Computed values

When H2 adsorbed on Si-terminated PtSi(011) (axes b < a < c) precovered with 12.7 Pt per nm² (1.58 nm² cell) is calculated with rev-vdW-DF2 (remark: the surface itself rearranges; the layer rearranges into a lower form than its reference; it may split as it lands; the layer is metastable), the minimum bond length from adsorbed-species hydrogen to surface platinum is 1.74 Å and the r(H–H) within the adsorbate is 0.91 Å.